compound	symmetry	system	method	result
diamond cubic Si	Fd-3m	Cl on Si's site, charge +2, spin 1/2, about C2v symmetry, nucleus: Si with 4 Si at 2.35 to 2.36 Å, 3.89 Å from the atom with the most spin, mean of 2 alike	r2SCAN on HSE06 geometries	net spin on the atom (in its Voronoi cell) 0.005 electrons
4H-SiC	P63mc	Ni on Si's site, 4H polytype, charge +1, spin 1/2, on the hexagonal site of Si, about Cs symmetry, nucleus: Si with 4 C at 1.87 to 1.90 Å, 3.13 Å from the atom with the most spin	DFT-HSE06	net spin on the atom (in its Voronoi cell) 0.011 electrons; net s spin on the atom (in its PAW sphere) 0.002 electrons; net p spin on the atom (in its PAW sphere) 0.005 electrons; net d spin on the atom (in its PAW sphere) 0.001 electrons